Computed values

* amorphous InGaZnO₄ cooled from the melt at 3 K/ps, Zn atom (bonded to 4 O at 1.95 to 2.08 Å), quenched structure 8, no defects: r²SCAN with semicore states (remark: such values missed their lab check; a learned potential made the glass) C_Q (e²qQ/h) of ⁶⁷Zn -16.6 MHz